Simulation summary

Ge in place of one Sc atom 2.6 Å below the Sc-terminated ScSi(010) surface, axes c < a < b by RPBE on rescaled rev-vdW-DF2 geometries (remark: the same calculation in rev-vdW-DF2 missed its lab check on pure metals; run without spin, though it may be magnetic; reference state: run without spin, though it may be magnetic) → segregation energy (from the like site 4.8 Å deep, negative if this site is favored) -0.22 eV